The etch step (*Si)(*SiH)2SiH + MeOH(g) → (*Si)(*SiH)2Si(OCH3) + H2(g) (MeOH replacing H) on H-terminated Si(110) (one H per surface Si atom) (1.25 nm² surface cell) was studied in HSE06-D3(BJ)//r2SCAN+rVV10 (remark: not checked against measurements), where its adsorption energy before reaction (negative if bound) equals -0.21 eV, its reaction energy (from the separated reactants to the separated products) equals -0.58 eV, its reaction energy (from the separated reactants to the adsorbed products, before desorption) equals -0.63 eV and its desorption energy of the gaseous product equals 0.06 eV.